- α-cristobalite SiO2(101) with 4.9 single silanols per nm², band of the N-C stretch of CH2 bonded to C and N (mixed with the N-C stretch of CH3 bonded to N; one mode per cell) at the reacting site before the step O-Hf(NEtMe)(OH)2* + H2O → O-Hf(OH)3* + HNEtMe (earlier: Hf(NEtMe)4 binds at O-H and loses NEtMe as HNEtMe, then H2O replaces the grafted group's NEtMe with OH, releasing HNEtMe (twice)), 1.6 nm² cell: DFT (PBEsol) (remark: not checked against measurements) IR intensity per cell with the field normal to the surface 7.5 km/mol